Computed values

PET-OMAD-S (machine-learned potential) gives the scandium aluminum gallium nitride Sc3AlGa2N6 in C2/m, No. 12 a polycrystalline transverse sound velocity of 4.707 km s⁻¹ and an elastic Debye temperature θ_D of 722.4 K.
PBEsol predicts that the lutetium aluminum tantalum oxide LuAlTa2O8 in Immm, No. 71 has a polycrystalline transverse sound velocity of 3.342 km s⁻¹ and an elastic Debye temperature θ_D of 491.7 K.
Stillinger-Weber (force field) predicts that Cd2 Hg3 S3 Te3 Zn1 in Cm, No. 8 has a polycrystalline transverse sound velocity of 1.850 km s⁻¹ and an elastic Debye temperature θ_D of 202.5 K.
PET-OMat-S (machine-learned potential) gives the yttrium holmium nitride Y3HoN4 in Pm-3m, No. 221 a polycrystalline transverse sound velocity of 4.187 km s⁻¹ and an elastic Debye temperature θ_D of 561.6 K.
PBEsol gives the Sc-Ni-Al compound Sc2NiAl3 in P-3m1, No. 164 a polycrystalline transverse sound velocity of 3.040 km s⁻¹ and an elastic Debye temperature θ_D of 400.6 K.
MACE-MPA-0 (machine-learned potential) predicts that Li4HfZrO6 in C2 has a polycrystalline transverse sound velocity of 3.515 km s⁻¹ and an elastic Debye temperature θ_D of 533.3 K.
PBEsol predicts that CoIr2Al3 in P-3m1 has a polycrystalline transverse sound velocity of 3.038 km s⁻¹ and an elastic Debye temperature θ_D of 432.1 K.
PET-OMat-S (machine-learned potential) predicts that CdMg3ZnTe5 in Pm has a polycrystalline transverse sound velocity of 1.754 km s⁻¹ and an elastic Debye temperature θ_D of 181.1 K.
PBEsol gives Ge1 Hf1 O6 Zn2 in R3, No. 146 a polycrystalline transverse sound velocity of 3.541 km s⁻¹ and an elastic Debye temperature θ_D of 538.5 K.
PBE predicts that the tantalum niobium phosphide TaNbP2 in Pc, No. 7 has a polycrystalline transverse sound velocity of 3.688 km s⁻¹ and an elastic Debye temperature θ_D of 484.2 K.
SevenNet-0 (machine-learned potential) predicts that MgGeAsP in I212121 has a polycrystalline transverse sound velocity of 2.306 km s⁻¹ and an elastic Debye temperature θ_D of 267.8 K.
PBEsol gives C1 Ge3 in P-4m2, No. 115 a polycrystalline transverse sound velocity of 3.362 km s⁻¹ and an elastic Debye temperature θ_D of 432.5 K.
SevenNet-l3i5 (machine-learned potential) predicts that Ba2SnPbTi4O12 in Amm2 has a polycrystalline transverse sound velocity of 2.573 km s⁻¹ and an elastic Debye temperature θ_D of 346.8 K.
PBEsol predicts that the cadmium zinc selenide Cd3ZnSe4 in Cm, No. 8 has a polycrystalline transverse sound velocity of 1.773 km s⁻¹ and an elastic Debye temperature θ_D of 198.6 K.
PBE gives the cesium nickel palladium selenide Cs2NiPd2Se4 in Fmmm, No. 69 a polycrystalline transverse sound velocity of 1.000 km s⁻¹ and an elastic Debye temperature θ_D of 107.0 K.
PET-OMat-S (machine-learned potential) predicts that K2Na4MnCl8 in I4/mmm has a polycrystalline transverse sound velocity of 2.393 km s⁻¹ and an elastic Debye temperature θ_D of 261.3 K.